{"formula": "fluorinated (0001)-oriented alpha-phase Al₂O₃, fluorine areal density 10.2×10¹⁴ cm⁻²", "case": "ligand transfer F* + SiCl(CH3)3 → Cl* + SiF(CH3)3, which hands Cl to a top Al atom (originally bonded to 2 O and 2 F), 1.37 nm² surface cell", "xc": "rev-vdW-DF2//r2SCAN+rVV10", "remark": "not checked against measurements; the starting site has a lower form", "energy of the most strongly bound state found (relative to the separated reactants) [eV]": -1.16, "reaction energy (from the most strongly bound state found to the separated products) [eV]": 1.00}
{"formula": "Ru1 Si1", "sg": "Pm3̄m, #221", "case": "freestanding 0.96-nm-diameter nanowire oriented along the [110] direction, 24 atoms per unit cell, composition Ru₁₂Si₁₂, T = 300 K, transport along the wire axis", "xc": "PBEsol on rescaled r2SCAN geometries", "remark": "not checked against measurements", "ballistic conductance [G₀]": 6.97, "ballistic conductance per cross-sectional area [×10¹⁵ S/m²]": 0.751, "ratio to the bulk's ballistic conductance per area": 1.66, "ratio to the bulk's conductivity (at the same constant relaxation time)": 0.888}
{"formula": "isolated (112̄0)-oriented La₂O₃ film with 8 cation layers, taken from the hexagonal P-3m1 structure", "case": "H₂O adsorbed on both surfaces at 4 per 41 Å² each, indexed to lattice parameters 3.9, 3.9 and 6.1 Å", "xc": "r2SCAN+rVV10", "remark": "not checked against measurements; some molecules are loosely bound and turn easily; sensitive to the arrangement of H", "spacing between cation layers 1 and 2 (counted from the face with the higher vacuum level) [Å]": 2.028, "spacing between cation layers 2 and 3 (counted from the face with the higher vacuum level) [Å]": 1.952, "spacing between cation layers 3 and 4 (counted from the face with the higher vacuum level) [Å]": 1.976, "spacing between cation layers 4 and 5 (counted from the face with the higher vacuum level) [Å]": 1.953, "spacing between cation layers 5 and 6 (counted from the face with the higher vacuum level) [Å]": 1.978, "spacing between cation layers 6 and 7 (counted from the face with the higher vacuum level) [Å]": 1.953}
{"formula": "Na segregant at the coincidence interface between Cu(111) and β-Si₃N₄(0001)", "case": "0.50 nm² of interface per solute atom, surface cell ratio 9:1, relative rotation 0°, residual Si₃N₄ strain -0.3% / -0.3%", "xc": "GGA-PBEsol", "remark": "the same calculation in r2SCAN missed its lab check; an idealized interface, with no sites tried inside the Si3N4; the conductor would break within itself first; the fracture surfaces are metastable; includes a transfer of charge that parted faces wouldn't have", "Rice-Wang change in the work of separation per solute atom (negative if embrittling) (solute on the Si3N4 fracture surface) [eV]": -2.23}